crystal	space group	system	expt.	functional	G-modulus [GPa]	E [GPa]
β-UCdO4	-	treated as non-magnetic	-	r2SCAN	44.4	120
hexagonal niobium vanadium nitride Nb4VN6	P6322	-	-	r2SCAN	164	409
orthorhombic AuCaSF	Cmme	-	-	r2SCAN	29	78
Ni6CrO8	Fm-3m	-	-	r2SCAN+U	91	234
FeCoAl4	P4/mmm	no spin	-	r2SCAN	104	257
full-Heusler SnMnCo2	-	-	-	r2SCAN	92	235
tetragonal calcium lanthanum telluride CaLa2Te4	I-42d	-	-	r2SCAN	24	60
trigonal GaMnPo2	P-3m1	-	-	r2SCAN	8	21
orthorhombic HgTeO2F2	Cmcm	-	-	r2SCAN	10	26
wurtzite-derived MnGeN2	-	-	-	r2SCAN	76	198
tetragonal nickel osmium oxide NiOs2O6	P42/mnm	-	-	r2SCAN	99	260
monoclinic niobium carbide Nb10C7	C2/m	-	-	r2SCAN	137	345
V2Co3RhGa2	Pn-3m	-	-	r2SCAN	96	251
TiW2Mn	F-43m	-	-	r2SCAN	95	242
orthorhombic cadmium tin arsenide CdSnAs2	Pna21	-	CdSnAs2 (I-42d): Young's modulus = 75 GPa	r2SCAN+rVV10	25	65
rhombohedral manganese molybdenum oxide Mn3MoO6	R3	-	-	r2SCAN	51	136
Fe2WO6	P-31m	-	-	r2SCAN	125	320
CsCrN2	Fd-3m	-	-	r2SCAN	52	135
triclinic AuSb2Xe2F12	P-1	-	-	r2SCAN+rVV10	9	23
Na4Fe3OsO12	P-1	-	-	r2SCAN+U	63	162
Mn4NiIr	P4/mmm	-	-	r2SCAN	66	169
cubic Ti-Mo-Mn compound Ti3MoMn4	Im-3m	-	-	r2SCAN	73	193
tetragonal In2CuNiCo2Ti2	P-4m2	-	-	r2SCAN	71	184
hexagonal Th-Ru-Al compound Th2RuAl3	P63/mmc	-	-	r2SCAN	47	123